We ran r2SCAN+rVV10 on a Ta4AlC3(0001) (P6_3/mmc)/GaSb(110) (F-43m) stack and found that its minimum distance across the interface d_min is 2.58 angstrom and its interface dipole Δ is 0.688 eV.

When a Sc2C(01-11) (P-3m1)/CdS(10-10) (P6_3mc) stack is calculated with r2SCAN+rVV10, the minimum distance across the interface d_min is 2.37 angstrom and the interface dipole Δ is -1.32 eV.

We ran r2SCAN+rVV10 on a TaB2(10-11) (P6/mmm)/SrCl2(111) (Fm-3m) stack and found that its minimum distance across the interface d_min is 2.67 angstrom and its interface dipole Δ is 0.561 eV.

When a Ru(10-10) (P6_3/mmc)/GeSe(100) (Pnma) stack is calculated with r2SCAN+rVV10, the minimum distance across the interface d_min is 2.36 angstrom and the interface dipole Δ is 0.928 eV.

We ran r2SCAN+rVV10 on P63/mmc Zr(10-11) on C2/c Ba2ZnO3(001), fit 3 and found that its minimum distance across the interface d_min is 2.00 angstrom and its interface dipole Δ is 1.98 eV.

When a Ru(0001) (P6_3/mmc)/Bi2Te2S(0001) (R-3m) stack is calculated with r2SCAN+rVV10, the minimum distance across the interface d_min is 2.59 angstrom and the interface dipole Δ is 0.743 eV.

We ran r2SCAN+rVV10 on a NdCd(111) (Pm-3m)/PtS2(0001) (P-3m1) stack and found that its minimum distance across the interface d_min is 2.64 angstrom and its interface dipole Δ is -1.65 eV.

We ran r2SCAN+rVV10 on P63/mmc CaIn2P2(10-12) on Fd-3m Si(100), fit 2 and found that its minimum distance across the interface d_min is 2.23 angstrom and its interface dipole Δ is -0.643 eV.

We ran r2SCAN+rVV10 on a TaSi2(10-10) (P6_422)/Bi2In4S9(001) (P2_1/m) stack and found that its minimum distance across the interface d_min is 2.46 angstrom and its interface dipole Δ is -0.886 eV.

We ran r2SCAN+rVV10 on a Ti2AlN(0001) (P6_3/mmc)/Ba3V2O8(0001) (R-3m) stack and found that its minimum distance across the interface d_min is 2.03 angstrom and its interface dipole Δ is 4.36 eV.

We ran r2SCAN+rVV10 on a MoB(001) (I4_1/amd)/GaSb(110) (F-43m) stack, coincidence cell 2 and found that its minimum distance across the interface d_min is 2.17 angstrom and its interface dipole Δ is 0.527 eV.

When an ErMg(110) (Pm-3m)/GeS(001) (Pnma) stack is calculated with r2SCAN+rVV10, the minimum distance across the interface d_min is 2.43 angstrom and the interface dipole Δ is -0.867 eV.

When a PdAs2(100) (Pa-3)/NaBr(100) (Fm-3m) stack is calculated with r2SCAN+rVV10, the minimum distance across the interface d_min is 3.06 angstrom and the interface dipole Δ is 0.369 eV.

When Pnma FeB(001) on P-4m2 AlInP2(001) [zincblende (100)] is calculated with r2SCAN+rVV10, the minimum distance across the interface d_min is 2.10 angstrom.

When a Na(100) (Im-3m)/CoO(100) (Fm-3m) stack is calculated with r2SCAN+rVV10, the minimum distance across the interface d_min is 2.36 angstrom and the interface dipole Δ is -0.431 eV.

When a V3B2(100) (P4/mbm)/InSe(0001) (P-6m2) stack is calculated with r2SCAN+rVV10, the minimum distance across the interface d_min is 2.04 angstrom and the interface dipole Δ is -1.50 eV.

We ran r2SCAN+rVV10 on Fm-3m Au(110) on Fm-3m MnO(100) and found that its minimum distance across the interface d_min is 2.67 angstrom and its interface dipole Δ is 1.64 eV.

When a La(0001) (P6_3/mmc)/SrZn2As2(10-11) (P-3m1) stack, coincidence cell 3 is calculated with r2SCAN+rVV10, the minimum distance across the interface d_min is 2.91 angstrom and the interface dipole Δ is 0.417 eV.

When a Hg3S2Cl2(100) (I2_13)/Si(100) (Fd-3m) stack is calculated with r2SCAN+rVV10, the minimum distance across the interface d_min is 2.09 angstrom and the interface dipole Δ is 1.66 eV.

We ran r2SCAN+rVV10 on R-3m PtCoO2(01-12) on Pm-3m SrTiO3(110) and found that its minimum distance across the interface d_min is 1.86 angstrom and its interface dipole Δ is 1.05 eV.

We ran r2SCAN+rVV10 on a Re(0001) (P6_3/mmc)/CuInSe2(101) (I-42d) stack and found that its minimum distance across the interface d_min is 2.48 angstrom and its interface dipole Δ is 0.236 eV.

We ran r2SCAN+rVV10 on a Tl(10-11) (P6_3/mmc)/ZrO2(11-1) (P2_1/c) stack and found that its minimum distance across the interface d_min is 2.67 angstrom and its interface dipole Δ is -0.217 eV.

When Fm-3m Ag(111) on P-3m1 BaMg2P2(10-11), fit 4 is calculated with r2SCAN+rVV10, the minimum distance across the interface d_min is 2.67 angstrom and the interface dipole Δ is 1.72 eV.

When Fm-3m Ni(100) on P42/nmc HfO2(100), fit 3 is calculated with r2SCAN+rVV10, the minimum distance across the interface d_min is 2.06 angstrom and the interface dipole Δ is 1.65 eV.

We ran r2SCAN+rVV10 on an In(110) (I4/mmm)/Si2CN4(100) (Aea2) stack and found that its minimum distance across the interface d_min is 2.37 angstrom and its interface dipole Δ is -0.897 eV.

When C2/m TaAs2(20-1) on R-3m SrNiF6(10-10) is calculated with r2SCAN+rVV10, the minimum distance across the interface d_min is 1.79 angstrom and the interface dipole Δ is -2.26 eV.

We ran r2SCAN+rVV10 on an AlTi4N3(0001) (P6_3/mmc)/InAs(110) (F-43m) stack, coincidence cell 3 and found that its minimum distance across the interface d_min is 2.45 angstrom and its interface dipole Δ is 0.649 eV.

We ran r2SCAN+rVV10 on a Cu3Au(100) (Pm-3m)/HoN(100) (Fm-3m) stack and found that its minimum distance across the interface d_min is 1.91 angstrom and its interface dipole Δ is 1.63 eV.

We ran r2SCAN+rVV10 on a TiAl3(112) (I4/mmm)/AlInN2(010) (Pmc2_1) [wurtzite (10-10)] stack and found that its minimum distance across the interface d_min is 1.97 angstrom and its interface dipole Δ is 0.394 eV.

When a Mo2GaC(0001) (P6_3/mmc)/Bi2In4S9(001) (P2_1/m) stack is calculated with r2SCAN+rVV10, the minimum distance across the interface d_min is 2.35 angstrom and the interface dipole Δ is 2.39 eV.

When an YCu5(0001) (P6/mmm)/BaMg2Bi2(0001) (P-3m1) stack is calculated with r2SCAN+rVV10, the minimum distance across the interface d_min is 2.82 angstrom and the interface dipole Δ is 1.12 eV.

We ran r2SCAN+rVV10 on a NiSi2(110) (Fm-3m)/MgSiAs2(100) (I-42d) stack, coincidence cell 2 and found that its minimum distance across the interface d_min is 2.31 angstrom and its interface dipole Δ is -0.0568 eV.